crystal  space group  system  theory  remark  result
Pd diffusion along the (10-12)[1-210] symmetric tilt grain boundary in hcp Ru  -  -  r2SCAN  this method missed its lab check  [1-210] diffusion activation energy, migration plus any defect formation 3.83 eV; [10-1-1] diffusion activation energy, migration plus any defect formation 4.15 eV; minimum activation energy over directions, referenced to bulk diffusion -1.15 eV; activation enthalpy of s·δ·D_gb relative to volume diffusion, lowest-energy direction -1.48 eV
fluorinated m-ZrO2(-111) with 18.0 F/nm²  -  reaction Zr* + 4 F* + 2 HI(g) → Zr vacancy + ZrF2I2(g) + 2 HF(g) at a top Zr atom (originally bonded to 6 F; already out on the surface, 6.4 Å from its lattice site), 1.33 nm² supercell with the surface rebuilt  rev-vdW-DF2//r2SCAN+rVV10  r2SCAN+rVV10 missed its lab check on which materials etch; the surface has many rebuilt forms, and lower ones may exist; the surface is metastable, as it has a lower form  overall ΔE per removed atom 2.73 eV
monoclinic ZrO2  P21/c  Si on Zr's site next to interstitial O, charge +1, spin 1/2, about C1 symmetry, nucleus: Zr with 7 O at 2.06 to 2.25 Å, 3.01 Å from the atom with the most spin  DD-PBE0 on HSE06 geometries  the isotropic part lacks core polarization  Zr-91 spin-dipolar hyperfine constant A_dip (A∥ = A_iso + 2A_dip) -2.12 MHz
a-In-Zn-O (cation ratio In:Zn = 1:2)  -  In atom (bonded to 6 O; 2.81 Å from the defect) at interstitial H (charge -1; as H on metal; nearest metals Zn at 1.7 Å, Zn at 2.0 Å, In at 2.0 Å, In at 2.8 Å and Zn at 3.3 Å)  r2SCAN  such values missed their lab check, which had only other elements; a learned potential made the glass; it may ionize in a larger cell; usually not the lowest form at this charge  ¹¹⁵In quadrupolar coupling constant C_Q -99 MHz; quadrupolar asymmetry parameter η_Q 0.55